Computed values

monoclinic ordered TiCl1.5I1.5 in Pm
functional: optB88-vdW
magnetization M: 0.0 μB/atom

orthorhombic HfSiO4 (hafnium orthosilicate) in Cmmm, (010) facet, 6.5 Å thick film
functional: PBEsol
conduction band minimum below the vacuum level: 5.4 eV